First-principles data

Calculations on Ga₂Co₂Sr (space group P4/nmm, No. 129) with PBEsol+SOC yield a calculated VBM–CBM gap of 0.00 eV. Calculations on SnCa₂Ba (space group Cmcm, No. 63) with HSE03+SOC yield a calculated VBM–CBM gap of 0.00 eV. With HSE06, we obtain for C15 NbCo2 (space group Fd-3m) a calculated VBM–CBM gap of 0.00 eV. Measurements on it find a band gap of 0 eV (MgCu2 type, a metal, no gap). Calculations on the (010) facet of CuLa₆Se₅ (space group C2/m, No. 12) (19.1 Å thin film) with HSEsol yield a calculated VBM–CBM gap of 0.00 eV. With HSE06, we obtain for CdTl₂GeSe₄ (space group I4̄2m, No. 121) a calculated VBM–CBM gap of 1.29 eV. In experiments on it, the band gap is 1.71 eV (tetragonal). Calculations on Pd5Au (space group P4/mmm) with HSE06 yield a calculated VBM–CBM gap of 0.00 eV. With r2SCAN+rVV10, we obtain for the (100) facet of GaAg₂Sr₂ (space group C2/c, No. 15) (10.0 Å thin film) a calculated VBM–CBM gap of 0.00 eV. Calculations on the (010) surface of OsTe2 (space group Pnnm) (6.4 Å film) with HSE06 yield a calculated VBM–CBM gap of 0.55 eV. With PBEsol, we obtain for the (110) facet of Zn₂OS (space group I4̄2d, No. 122) (8.7 Å thin film) a calculated VBM–CBM gap of 1.69 eV. As measured, ZnO0.5S0.5 (alloy) has a band gap of 2.6 eV (film). Calculations on InAlCoZr₃Hf₃ (space group P6̄, No. 174) with rSCAN yield a calculated VBM–CBM gap of 0.00 eV. Calculations on the (112̄0) facet of Ga₅N₂PAs₂ (space group R3m, No. 160) (3.6 Å thin film) with WC yield a calculated VBM–CBM gap of 2.01 eV. Calculations on the (100) facet of Ag₅Pt₆ (space group C2/m, No. 12) (14.7 Å thin film) with HSE06 yield a calculated VBM–CBM gap of 0.00 eV. With HSE06, we obtain for a slab cut parallel to the (112̄0) plane of GaTi₂N (around 9 Å in thickness, indices relative to the ordered structure's axes) a calculated VBM–CBM gap of 0.00 eV. With HISS, we obtain for Sr₂BaO₃ (space group Immm, No. 71) a calculated VBM–CBM gap of 4.58 eV. With HSE06, we obtain for the (101̄0) facet of beta-Po (9.6 Å thin film) a calculated VBM–CBM gap of 0.00 eV. Experiment gives bulk Po (β, simple rhombohedral, R-3m) a band gap of 0 eV (metallic, no gap). With PBEsol, we obtain for CaIrAl5Ga (space group P4mm) a calculated VBM–CBM gap of 0.00 eV. With r²SCAN, we obtain for PbPo (space group Fm3̄m, No. 225) a calculated VBM–CBM gap of 0.64 eV. With HSE06, we obtain for the (101̄0) facet of D019 Ir₃W (space group P6₃/mmc, No. 194) (19.0 Å thin film) a calculated VBM–CBM gap of 0.00 eV. With HSEsol, we obtain for the (112̄0) facet of GaNb₂N (space group P6₃/mmc, No. 194) (7.8 Å thin film) a calculated VBM–CBM gap of 0.00 eV. Calculations on a slab cut parallel to the (110) plane of In₂Ir (ca. 9 Å thick, outermost indium exchanged for zinc) with PBEsol yield a calculated VBM–CBM gap of 0.00 eV. With rev-vdW-DF2, we obtain for the (100) facet of CuZrSi₂ (space group P4/nmm, No. 129) (3.7 Å thin film) a calculated VBM–CBM gap of 0.00 eV. With PBE0, we obtain for Zn₂CaCs₂Se₂S₂ (space group C2/m, No. 12) a calculated VBM–CBM gap of 3.72 eV. With HSE06, we obtain for Al₂Ga₈RhIr (space group I422, No. 97) a calculated VBM–CBM gap of 0.00 eV. Calculations on the (100) facet of CoBa₂B₂O₆ (space group C2/m, No. 12) (12.5 Å thin film) with r2SCAN+rVV10 (remark: not the ground state) yield a calculated VBM–CBM gap of 1.44 eV.